Computed values

When Ni$_{16}$Si$_{7}$Sm$_{6}$ (Fm$\bar{3}$m) is calculated with r²SCAN, the density is 8.23 g cm⁻³, the formation energy ΔE$_{cp}$ relative to the most competing phases is 70 meV atom⁻¹ and the density of states at the Fermi level is 0.70 per eV per atom.
When Ir$_{3}$LiTa (R$\bar{3}$m) is calculated with r²SCAN, the shear modulus is 88 GPa and the Young's modulus is 230 GPa.
We ran r²SCAN on Ni$_{2}$RhSi$_{6}$ (Immm) and found that its density is 5.28 g cm⁻³, its formation energy ΔE$_{cp}$ relative to the most competing phases is -10 meV atom⁻¹, its cohesive energy is 5.19 eV/atom and its density of states at the Fermi level is 0.12 per eV per atom.
When GeMgSb$_{2}$ (I$\bar{4}$2d) is calculated with HSE, the calculated direct band gap is 1.00 eV and the calculated fundamental gap including spin–orbit effects is 0.82 eV.
When the (10-11) surface of KScO2 (R-3m) is calculated with r²SCAN, the E$_{surf}$ is 0.86 J m⁻².
We ran PET-OMat, anharmonic (SCPH), on a structure that the potential relaxed and DFT didn't on GaMnO$_{3}$ (P$\bar{1}$) (temperature: 300) and found that its lowest static mode wavenumber in the superlattice at 300 K from SCPH using a machine-learned force field is 68 1/cm, its lowest static phonon frequency among unit-cell-doubling modes at 300 K from SCPH using a machine-learning interatomic potential is 71 1/cm, its σ^A (300 K, SCPH, MLIP, incl. zero-point motion) is 0.22, its vibrational free energy at 300 K from SCPH with a machine-learned potential is 42.1 meV atom⁻¹, its temperature above which the structure is dynamically stable by SCPH with a machine-learning interatomic potential is 0.0 K and its degree of anharmonicity σ at 300 K from SCPH with a machine-learning interatomic potential, neglecting zero-point vibrations is 0.20.
We ran r²SCAN on the (01$\bar{1}$2) surface of Al$_{5}$Co$_{4}$Si (P3m1) and found that its E$_{surf}$ is 1.99 J m⁻².
We ran r²SCAN on Mn3Fe9Si4 (Amm2) and found that its density is 6.89 g cm⁻³, its formation energy ΔE$_{cp}$ relative to the most competing phases is 92 meV atom⁻¹, its cohesive energy is 4.56 eV/atom and its density of states at the Fermi level is 0.63 per eV per atom.